Cr4H3O8 (Cm) by r2SCAN+U -> E_form -1.94 eV atom⁻¹
Cs2I (I41/amd) by PBE -> E_form -0.99 eV atom⁻¹
strontium ferrate(VI) (I41/a) by r2SCAN -> E_form -1.84 eV atom⁻¹
Na2YCo3O8 (R-3m) by r2SCAN -> E_form -1.74 eV atom⁻¹
Mn4B3C (Pm) by PBE -> E_form -0.27 eV atom⁻¹
F5FeKRb2 (Pmm2) by r2SCAN+U -> E_form -2.83 eV atom⁻¹
BMnO3 (R-3) by r2SCAN+U -> E_form -2.33 eV atom⁻¹
Ba2Bi3Ca3O12 (P-62m) by r2SCAN -> E_form -2.15 eV atom⁻¹
Ba3La2O12Ti3 (R3), no spin by r2SCAN+U -> E_form -3.47 eV atom⁻¹
AgAl2SiSr (I4mm) by PBE -> E_form -0.35 eV atom⁻¹
Au3K2 (R-3m) by r2SCAN -> E_form -0.32 eV atom⁻¹
As2LaRh2 (I4/mmm) by r2SCAN -> E_form -0.99 eV atom⁻¹
lithium zinc silicate (I-4) by r2SCAN -> E_form -2.48 eV atom⁻¹
gadolinium dioxymonocyanamide (P-3m1) by r2SCAN+rVV10 -> E_form -2.36 eV atom⁻¹
AlGdPd (Pnma) by r2SCAN -> E_form -0.86 eV atom⁻¹
HfMgO6Ta2 (P1) by PBE -> E_form -2.49 eV atom⁻¹
Al2Bi3Br6I3Te3 (Cm) by r2SCAN+D4 -> E_form -0.77 eV atom⁻¹
Br4PdPt (R3m) by HSE06+D3 -> E_form -0.33 eV atom⁻¹
CoGeNi2Zn (R3m) by r2SCAN -> E_form -0.12 eV atom⁻¹
PdSnTh (F-43m) by r2SCAN+rVV10 -> E_form -0.95 eV atom⁻¹
Cs4F12Mn3 (I4/mmm) by r2SCAN+U -> E_form -2.94 eV atom⁻¹
AgAu2KS2 (P-3m1) by r2SCAN -> E_form -0.49 eV atom⁻¹
NaSbSe2 (P63/mmc) by r2SCAN+rVV10 -> E_form -0.70 eV atom⁻¹
AgCsF7Mn (P21/m) by r2SCAN+U -> E_form -2.38 eV atom⁻¹
RuY2Zn3 (Cmcm) by r2SCAN -> E_form -0.41 eV atom⁻¹
AgF7Lu2 (C2/m) by HSE06 -> E_form -3.54 eV atom⁻¹
AuCaIn (Pnma) by r2SCAN -> E_form -0.77 eV atom⁻¹
Be3Si3Ti4 (P21/m) by r2SCAN -> E_form -0.55 eV atom⁻¹
ordered Cs0.5Rb0.5I (R-3m) by r2SCAN -> E_form -1.75 eV atom⁻¹
CGd4N2O (R-3m) by r2SCAN -> E_form -1.76 eV atom⁻¹
GePtTh (P63/mmc), no spin by r2SCAN+rVV10 -> E_form -1.18 eV atom⁻¹
GaMnO5Sr2 (Pmn21) by r2SCAN -> E_form -2.51 eV atom⁻¹